Crystal, System, Functional, Remark, Result
Si2H6 adsorbed on Mo(110) precovered with 5.3 Br per nm², 1.12 nm² cell, rev-vdW-DF2, "an adsorbed state may be short-lived; only a state on top of the layer, and a chemisorbed one may have been missed; it may split as it lands", adsorbate net charge from Bader charge analysis -0.01 e; ΔΦ (after minus before adsorption) 0.02 eV; largest harmonic frequency of the adsorbed species 2161 cm^-1
CHCO adsorbed on Ru(10-15), -, rev-vdW-DF2, -, adsorbate net charge from Bader charge analysis -0.87 e; Δφ on adsorption at 1.35 nm² per adsorbate 0.01 eV; largest harmonic frequency of the adsorbed species 2949 cm^-1